Computed values

Task: estimate the HSE06-D3(BJ)//r2SCAN+rVV10 with a ωB97M-V cluster correction result for the reaction N-SiHCl2* + NH2 → N-SiCl2* + NH3 (hydrogen abstraction by a radical; following N-H* + SiHCl3 → N-SiHCl2* + HCl; the grafted Si is bonded to one NH of the surface) on β-Si3N4(0001) with 6.0 NH2 and 6.0 NH per nm² (1.50 nm² cell) (remark: not checked against measurements; no other adsorption site was searched).
Answer: adsorption energy before reaction (negative if bound) -0.22 eV

Q: What does PBEsol (partly with r2SCAN force constants) + T-matrix give for oxygen vacancies in α-aluminum(III) oxide (defect charge of +2) (remark: not checked against measurements; the defect's scattering is probably a little low; a charged defect's resonance can depend on the cell's size; a lower structure may have been missed; this charge state may not be the stable one)?
A: The lowest resonant phonon-scattering frequency (sharp or broad, from the scattering phase shifts) is 8.5 THz.

Task: estimate the HSE06 on r2SCAN geometries result for arsenic interstitial at the 30° Shockley partial in elemental silicon (Fd-3m, No. 227) (Burgers vector 1/6⟨112⟩, line along ⟨110⟩, glide plane (111), core structure: glide set, with its core atoms paired along the line, one defect per 15.4 Å of line) (remark: not checked against measurements).
Answer: most stable charge state (at the core, Fermi level at mid-gap) 0.00 e, most stable charge state (in the bulk, Fermi level at mid-gap) 0.00 e, transition level above the bulk valence band (0/-1, at the core) 0.70 eV, transition level above the bulk valence band (+3/0, in the bulk) 0.36 eV and transition level above the bulk valence band (0/-1, in the bulk) 0.81 eV

Task: estimate the DFT (PBEsol) result for a periodic stack of TiO2 and HfO2 (101) layers sharing one rutile lattice (3 and 1 cation planes in turn, stress-free, space group Pc, the ideal rutile cell's axes, single domain at 0 K and fixed strain) (remark: the same calculation in r2SCAN+rVV10 missed its lab check; the rutile cell can't hold a distortion that may lower it; functionals disagree on whether it's polar; the cell is polar, so this may be a frozen ferroelectric's response; undoped rutile TiO2 comes out much too soft).
Answer: permittivity between fields of ±1 MV/cm (normal to the layers) 121, polarization induced by 1 MV/cm (normal to the layers, in the stiffer sense) 9.75 μC/cm², energy density stored at 1 MV/cm (normal to the layers, in the stiffer sense) 4.80 J/cm³, polarization induced by 1 MV/cm (normal to the layers, in the softer sense) 11.45 μC/cm² and energy density stored at 1 MV/cm (normal to the layers, in the softer sense) 5.69 J/cm³

Q: What does DFT (r2SCAN) give for hexagonal GaN (P63mc) with Mn substituting for 2.78% of the Ga atoms (1.2×10²¹ cm⁻³) (neutral dopant in a 3m configuration, repeated periodically, cell clamped at the dopant-free r2SCAN lattice) (remark: not checked against measurements)?
A: The mean linear lattice strain if the cell were freed is 0.058 %, the lattice strain along c if the cell were freed is 0.165 %, the lattice strain perpendicular to c if the cell were freed is 0.005 %, the linear lattice strain per dopant density is 0.47 Å³ and the calculated change in the band gap from the dopants' lattice strain alone is -0.017 eV.

Task: estimate the PBEsol ΔSCF on r2SCAN+rVV10 geometries result for an N atom (in C6H18N3Ti; bonded to 2 C and Ti; one of 2 alike) of the adsorbed product of the step Ti(NMe2)4 → Ti(NMe2)3* + NMe2* on clean Co(0001) (θ = 1.19 nm⁻²) (remark: not checked against measurements; the product may have lower forms; the hole is probably overscreened in this small cell).
Answer: core-level N 1s binding-energy shift (relative to N bonded to 2 C and Ti in gaseous Ti(NMe2)4, after adding the adsorbate-free surface's work function) 0.11 eV

Q: What does r2SCAN with a full core hole give for an O atom (neighbours Ga at 1.94 Å (which has 4 O), Ga at 1.96 Å (4 O), Ga at 1.99 Å (4 O)) in amorphous Ga-Zn oxide (Ga:Zn = 2:1) (defect-free, quenched sample 3, 1 eV broadening, energy scale calibrated to ZnO's measured peak) (remark: not checked against measurements; a learned potential made the glass)?
A: The peak cross-section of the O K-edge absorption (1st of 2 peaks) is 1.63 Mb and the peak cross-section of the O K-edge absorption (2nd of 2 peaks) is 0.84 Mb.

Task: estimate the DFT (r2SCAN) result for Ru migration by the vacancy mechanism in TiAl3 (I4/mmm) (starting from Ru on Al's site and a vacancy of Al, whose lowest pair has Ru moved to Ti's site, rich limits set by the pure elements or spontaneous vacancies, ignoring other compounds) (remark: this method missed its lab check; an upper bound; diffusion in real samples may be far faster).
Answer: activation energy of diffusion with equilibrium vacancies (Ti-rich) 2.83 eV and activation energy of diffusion with equilibrium vacancies (Al-rich) 3.40 eV

Task: estimate the ωB97M-V/C-PCM//B3LYP-D4 result for the aqueous-phase scission of the Si-C linkage by OH⁻ in the Si(OH)3-CH3 cluster representing an organosilicate low-κ dielectric (without additional explicit water molecules, etchant 1 mol L⁻¹, associative route) (remark: this method missed its lab check; B3LYP-D4 and ωB97M-V disagree, so the saddle may be misplaced; with so few waters the barrier may be far off).
Answer: Gibbs energy barrier at 25 °C (largest rise from the reactants or any minimum reached first) 99.7 kJ/mol and log10 of the Eyring rate per bond in s⁻¹ (25 °C, 1 mol/L of etchant) -4.7

Task: estimate the ωB97M-V/C-PCM//B3LYP-D4 result for the aqueous cleavage of the Si-O bond of Si(OH)3-OC2H5 (a cluster model of deposited SiO2) by HF with H3O⁺ (with 3 extra water molecules treated explicitly, 1 mol L⁻¹ preassembled etchant, via an associative pathway) (remark: this method missed its lab check; the change with temperature is unreliable).
Answer: log10 of the Eyring rate per bond in s⁻¹ (80 °C, 1 mol/L of preassociated etchant) 1.5

Task: estimate the rev-vdW-DF2 result for the band of the O-C stretch of CH3 bonded to O (one mode per cell) at the reacting site before the step OMe* + H* → MeOH (earlier: MeOH dissociates at a bond to H) on clean Ru(0001) (slab model with a cell area of 1.0 nm²).
Answer: mean length of the stretching bonds 1.438 Å

Q: What does r2SCAN on HSE06 geometries give for a copper atom occupying a silicon lattice site in 3C-carborundum (3C polytype, charge -2, spin 1/2, about C1 symmetry, nucleus: C with 4 Si at 1.87 to 1.91 Å, 4.76 Å from the atom with the most spin, the lower in isotropic coupling's size of 2 such)?
A: The net spin on the atom (in its Voronoi cell) is 0.018 electrons.

Q: What does HSE06 on r2SCAN geometries give for a Ga atom (bonded to 4 O at 1.83 to 1.88 Å) (the highest in coupling of 5 such) in amorphous In-Ga-Zn-O (In:Ga:Zn = 2:3:1) (undefected host, quenched structure no. 3) (remark: such values missed their lab check; a learned potential made the glass)?
A: The quadrupole coupling C_Q of ⁷¹Ga is 18.0 MHz.

Q: What does RPBE on r2SCAN+rVV10 geometries give for a zero-bias MIM junction of FE Hf0.5Zr0.5O2(111) (Pca2_1) with Ru(0001) on both sides (6 cation planes thick, ordered alloy, hcp Ru strained to fit the film, abrupt single-domain model, polarization counted from cubic fluorite, with Zr in place of all the outermost cations at its top interface, polarized toward the top interface) (remark: not checked against measurements)?
A: The shift of the top interface's electron barrier from the stoichiometric interface's is 0.08 eV.

Q: What does B3LYP-D4/C-PCM give for the third TS of the aqueous Si(OH)F2-OSiH3 + H3PO4 reaction (Si-O bond-breaking pathway, cluster model of SiO2) (2 further explicit waters, etchant at 1 mol/L, associative path; at this point: Si-O breaks)?
A: The Si-O distance (bond to the leaving group) is 2.103 Å and the magnitude of the imaginary frequency is 40 cm-1.

Task: estimate the r2SCAN+rVV10 result for a (111)-stacked superlattice of perovskite-structured SrTiO3 and BaZrO3 (period of 1 + 1 cation planes, relaxed to zero stress) (remark: not checked against measurements).
Answer: energy relative to 0.5 perovskite SrTiO3 + 0.5 perovskite BaZrO3 149.6 meV per formula unit

Task: estimate the DD-RSH-CAM result for a silicon atom occupying a lithium lattice site in ferroelectric lithium metatantalate (R3c, No. 161).
Answer: transition level below conduction band (+3/+2) 0.72 eV and transition level below conduction band (+2/+1) 0.20 eV

Q: What does DFT (r2SCAN) give for an In atom (neighbours O at 2.09, 2.10, 2.12, 2.13 and 2.22 Å; nearest metal Zn at 2.91 Å; 5.07 Å from the defect) at an O vacancy holding one H (charge 0; as H on metal; the missing O was bonded to 1 Ga and 2 Zn; nearest metals Ga at 1.9 Å, Zn at 1.9 Å, Zn at 2.2 Å, Zn at 3.4 Å and Ga at 3.8 Å) in InGaZnO4 in the amorphous state (remark: not checked against measurements; a learned potential made the glass; it may ionize in a larger cell; this method's Ga and In couplings were 30 to 70% too small in two measured radicals; the isotropic part lacks core polarization; this form is never the stable one in HSE06)?
A: The isotropic ¹¹⁵In hyperfine coupling is 240 MHz, the principal ¹¹⁵In hyperfine value (smallest in size) is 237 MHz, the principal ¹¹⁵In hyperfine value (middle in size) is 237 MHz and the principal ¹¹⁵In hyperfine value (largest in size) is 247 MHz.

Task: estimate the ωB97M-V/SMD//B3LYP-D4 result for the second intermediate in the aqueous cleavage of the Zr-O bond of ZrF3-OSi(OH)3 (a cluster model of a silicate of Zr) by H3PO4 (3 further explicit waters, etchant at 1 mol/L, a path on which the metal first binds the new group; at this point: with the bond whole and a new group other than water on the metal).
Answer: Zr-O Wiberg bond order (bond to the leaving group) 0.30, intrinsic atomic orbital charge on the central Zr 1.89 e and intrinsic atomic orbital charge on the leaving O -0.86 e

Q: What does r2SCAN molecular dynamics give for the recoil ejection of HfF3 from the surface of fluorinated monoclinic HfO2(001), with 7.6 bridging F per nm², then modified (added HF: 0.9 per nm²) (kick along the outward normal to the group HfF3 as a whole with ligands that it shared with its neighbours, which has 4 Hf-O and 2 F-Hf bonds to the surface and whose Hf lies 1.74 Å below the highest atom, 1.06 nm² cell at 0 K, one trajectory after a recoil of 11.89 eV) (remark: may be off, as the trajectory didn't conserve energy well)?
A: The angle of its flight from the normal (as the HfF3(OH) comes clear) is 48 degrees, the kinetic energy of its lateral motion (as the HfF3(OH) comes clear) is 0.27 eV, the kinetic energy of its rotation and vibration (as the HfF3(OH) comes clear) is 1.55 eV, the kinetic energy of the slab (as the HfF3(OH) comes clear) is 3.47 eV and the largest displacement in the slab (as the HfF3(OH) comes clear) is 0.84 Å.

Q: What does r2SCAN+rVV10 give for the (101) facet of nonpolar orthorhombic Hf0.5Zr0.5O2 (Pbcn) (Δμ(H2O) = -1.0 eV vs. the isolated molecule at 0 K, lowest surface-energy termination found) (remark: this method missed its lab check)?
A: The surface energy is 1.12 J/m².

Q: What does ωB97M-V/SMD//B3LYP-D4 give for the cleavage by aqueous HF of the Ge–N bond in a GeF3-NH2 cluster modeling the oxidized surface of germanium nitride (explicit solvation by 3 further H2O, 1 mol dm⁻³ etchant, by an associative mechanism) (remark: this method missed its lab check; no saddle was found, so a constrained structure stands in for it)?
A: The electronic energy of the first transition state relative to the separated reactants (Ge-F forms and 2 H transfers) is -19.4 kJ/mol.

Task: estimate the r2SCAN+rVV10 result for one Br atom on free-standing monolayer h-BN with a four-atom hole (one N and its three neighbours) (at its deepest site) (remark: bonds of the sheet break open).
Answer: size of the largest atomic moment that opposes the main one (in its PAW sphere) 0.51 μB and size of the largest atomic moment (in its PAW sphere) 0.62 μB

Task: estimate the DFT (PBEsol) result for the band of the bend of NH bonded to three Al (4 modes per cell) at the reacting site before the step N-H* + HfCl4 → N-HfCl3* + HCl on NH2/H-terminated AlN(10-10) (one NH2 on each surface Al, one H on each surface N) (slab model with a cell area of 0.9 nm²) (remark: not checked against measurements; rough, from few k-points).
Answer: infrared intensity (per cell, summed over both in-plane directions) 860 km/mol

Task: estimate the hybrid DFT (HSE06) result for a copper atom occupying a hafnium lattice site in CdI2-type hafnium(IV) sulfide (remark: a lower state may be missing; this method missed its lab check on levels).
Answer: emission width at 300 K (electron capture at charge -1) 0.40 eV

Q: What does DD-PBE0 on HSE06 geometries give for a gold atom occupying a tin lattice site in rutile tin(IV) oxide (charge -1, spin 1, about D2h symmetry, nucleus: Sn with 6 O at 2.02 to 2.08 Å, 3.73 Å from the atom with the most spin, mean of 4 alike) (remark: the ground state is unsure)?
A: The net spin on the atom (in its Voronoi cell) is 0.003 electrons.

Task: estimate the RPBE on rescaled rev-vdW-DF2 geometries result for Rh in place of one Si atom 1.9 Å below the Si-terminated TaSi2(10-12) surface (remark: the same calculation in rev-vdW-DF2 missed its lab check on pure metals).
Answer: substitution energy (Rh taken from solid Rh, Si returned to solid Si) 0.67 eV and segregation energy (from the like site 4.2 Å deep, negative if this site is favored) -0.39 eV

Task: estimate the r2SCAN+rVV10 result for an isolated slab of 7 cation layers cleaved from bulk α-Al2O3 (corundum, R-3c) along the (0001) plane (La-doped, 1 La for Al per 78 Å² cell, dopants in the topmost cation plane, bare, 2 × 2 lateral supercell, indexing cell 4.8 × 4.8 × 13.0 Å) (remark: not checked against measurements).
Answer: mean change on doping in the bond vectors of cation layer 7 (counted from the face near the dopants) 0.00 Å

Task: estimate the r2SCAN-D4//rev-vdW-DF2 result for solid Cu(C5H2F7N2)2 (C5H2F7N2 has SMILES N=C(C(F)=C([NH-])C(F)(F)F)C(F)(F)F) (4 formula units per primitive cell of the P21/c molecular crystal) (remark: the same calculation in rev-vdW-DF2 missed its lab check on differences between like compounds; melting and decomposition are ignored; this method overstates metal-organics' vapor pressures, on average over tenfold).
Answer: log10 of the vapor pressure in Pa (25 °C) -3.3, log10 of the vapor pressure in Pa (50 °C) -1.7, log10 of the vapor pressure in Pa (100 °C) 0.8, log10 of the vapor pressure in Pa (150 °C) 2.7 and sublimation temperature at a vapor pressure of 1 Torr 406 K

Q: What does hybrid DFT (HSE06) give for a chromium atom occupying a cadmium lattice site in cadmium(II) telluride (overall spin moment 4 μB when the defect charge is 0, 5 μB when it is -1)?
A: The mass-weighted displacement ΔQ between the charge states (0/-1) is 4.75 amu^½ Å and the largest displacement of an atom between the charge states (0/-1) is 0.13 Å.

Task: estimate the ωB97M-V//ωB97X-D3(BJ) result for the gas-phase ion-pair formation e⁻ + WCl5(NMe3) → WCl4(NMe3)⁺ + Cl⁻ + e⁻ (remark: not checked against measurements).
Answer: thermochemical threshold energy at 0 K 6.35 eV

Task: estimate the rev-vdW-DF2//r2SCAN+rVV10 result for the reaction Sc* + CH3CN(g) → Sc(CH3CN)* at a top Sc atom (originally bonded to 5 F) on fivefold site of ScF3(100) (in-plane supercell area: 1.62 nm2) (remark: not checked against measurements; includes a rearrangement of the surface).
Answer: reaction energy of the ligand's uptake -1.39 eV